With r²SCAN, we obtain for orthorhombic Y$_{2}$NiSn$_{6}$ (space group Amm2) a net spin moment of 0.00 μ_B/atom.
Calculations on rucklidgeite (PbBi$_{2}$Te$_{4}$) with r²SCAN+rVV10 yield a ΔH$_{f}$ of -0.33 eV/atom. In experiments on it, the formation enthalpy is -150 kJ/mol.